- bare α-Al2O3(0001), O atom (bonded to C, and to Al of the surface) of intact adsorbed CF3COOH, coverage 0.73 per nm²: PBEsol ΔSCF on r²SCAN+rVV10 geometries (remark: not checked against measurements; at best metastable, as a reacted form is lower; a bond of the surface opens) core-level O 1s binding-energy shift (relative to O bonded to C in gaseous CF3COOH) -2.86 eV